- Cr3Si-type triniobium aluminide, Au substituting for Nb (Au_Nb), 1 in 24: BLYP (remark: doubtful: it includes the strain energy of another functional's geometry) substitution energy E_sub -0.41 eV
- scandium oxybromide, Zr substituting for Sc (Zr_Sc) in a sheet, 1 in 8: DFT (r2SCAN) substitution energy E_sub 2.21 eV
- Ti5Te4 (I4/m), Cr substituting for Ti (12-fold site), 1 in 15: DFT (r2SCAN) substitution energy E_sub 1.33 eV
- SrMg₆Zn₄ (#187), Ca substituting for Mg (Ca_Mg) (12-fold site), 1 in 18: optPBE-vdW (remark: doubtful: it includes the strain energy of another functional's geometry) substitution energy E_sub 0.07 eV